compound & space group & case & functional & remark & result \\
\hline
Si (silicon) & No. 227 & struck Si lattice atom, single 18.8 eV recoil along [-0.49 -1 -0.87] in a 144-atom cell at 0 K, 4-fold Si coordination, launched 56° from the vector to a bonded neighbour, initial line of flight passing 1.4 Å from the Si atom 3.6 Å ahead & r2SCAN molecular dynamics & - & excess potential energy over the defect-free crystal at t = 37.6 fs 9.79 eV; excess potential energy over the defect-free crystal at t = 55.45 fs 10.34 eV; excess potential energy over the defect-free crystal at t = 81.89 fs 13.70 eV; excess potential energy over the defect-free crystal at t = 122.86 fs 14.02 eV \\
Si3N4 (silicon nitride) & - & struck Si lattice atom, β-Si3N4 structure, PKA coordinated by 4 N, 182-atom supercell, 0 K, recoil direction [-0.23 -0.31 0.54 1], 41° from the direction to a bonded neighbor, impact parameter 0.8 Å with the N atom 3.8 Å ahead, single trajectory at a PKA energy of 56.3 eV & HSE06 on r2SCAN geometries & not checked against measurements & highest potential energy of any trajectory frame, referenced to the ideal crystal 41.87 eV \\
SiGe & F-43m & recoiling Ge atom, bonded to 4 Si, 144-atom cell at 0 K, kicked about 3° off [111], 68° from pointing at a bonded neighbour, on a line that passes 2.1 Å from the Si atom 4.1 Å ahead, one trajectory after a recoil of 13.1 eV & DFT-r2SCAN & not checked against measurements & highest potential energy of any trajectory frame, referenced to the ideal crystal 10.65 eV \\
SiC & P63mc & recoiling C atom, 4H polytype, on one of the polytype's inequivalent sites, bonded to 4 Si, 192-atom cell at 0 K, kicked about 3° off the line of one of its bonds, towards that neighbour, 3° from pointing at a bonded neighbour, 68° from the c axis, on a line that passes 0.1 Å from the Si atom 1.9 Å ahead, one trajectory after a recoil of 42.8 eV & r2SCAN molecular dynamics & - & excess potential energy over the defect-free crystal at t = 24.45 fs 21.80 eV; excess potential energy over the defect-free crystal at t = 36.17 fs 32.55 eV; excess potential energy over the defect-free crystal at t = 55.23 fs 32.27 eV; excess potential energy over the defect-free crystal at t = 80.17 fs 29.82 eV; excess potential energy over the defect-free crystal at t = 121.24 fs 29.09 eV; excess potential energy over the defect-free crystal at t = 181.43 fs 27.62 eV \\
HfO2 (hafnium oxide) & - & struck O lattice atom, monoclinic baddeleyite, a < b < c, β = 99°, PKA coordinated by 4 Hf, 192-atom supercell at 0 K, recoil direction about 3° from [001] and 50° from the direction to a bonded neighbor, impact parameter 0.2 Å to the O atom 2.6 Å ahead, single trajectory at a PKA energy of 20.6 eV & RPBE on r2SCAN geometries & not checked against measurements; may be off, as a trajectory didn't conserve energy well & highest potential energy of any trajectory frame, referenced to the ideal crystal 15.81 eV \\
Al2O3 (alumina) & - & struck O lattice atom, corundum structure, PKA coordinated by 4 Al, 190-atom supercell, T = 0 K, recoil direction about 3° from [-1010] and 48° from the direction to a bonded neighbor, impact parameter 0.1 Å with the O atom 2.5 Å ahead, single trajectory at a PKA energy of 22.6 eV & PBEsol on r2SCAN geometries & not checked against measurements & highest potential energy of any trajectory frame, referenced to the ideal crystal 16.47 eV \\
AlN (aluminum nitride) & No. 186 & struck Al lattice atom, wurtzite structure, bonded to 4 N, 192-atom cell at 0 K, kicked along [-0.7 1 -0.3 0.12], 50° from pointing at a bonded neighbour, on a line that passes 0.8 Å from the Al atom 3.0 Å ahead, one trajectory after a recoil of 39.1 eV & r2SCAN molecular dynamics & - & excess potential energy over the defect-free crystal at t = 3.36 fs 2.73 eV; excess potential energy over the defect-free crystal at t = 4.72 fs 4.67 eV; excess potential energy over the defect-free crystal at t = 7.54 fs 8.21 eV; excess potential energy over the defect-free crystal at t = 10.54 fs 12.39 eV; excess potential energy over the defect-free crystal at t = 16.61 fs 16.27 eV; excess potential energy over the defect-free crystal at t = 24.52 fs 19.19 eV \\